First-principles data

When a free-standing Hf0.5Zr0.5O2 slab (parent phase: tetragonal P42/nmc, orientation: (101), cation layers: 6) (indexed on a 3.6 × 3.6 × 5.2 Å cell, Hf and Zr in alternate planes, bare, doped with 2 Sm for Hf and 1 O vacancy per 45 Å² cell, dopants in the outermost cation layer) is calculated with r2SCAN on r2SCAN+rVV10 geometries (remark: the same calculation in r2SCAN+rVV10 missed its lab check; the doped film is only metastable; the doped film is only metastable with the dopants in the middle; includes a rearrangement of a face with the dopants in the middle), the E_seg relative to the middle of the film (negative means favorable) is -0.839 eV per Sm.